InAlP2 (P-4m2), interstitial B by HSE06 => shortest B–P separation, defect charge +3 1.95 Å, shortest B–P separation, defect charge +1 1.88 Å, shortest B–P separation, defect charge 0 1.89 Å, shortest B–P separation, defect charge -1 1.94 Å, shortest B–P separation, defect charge -2 1.84 Å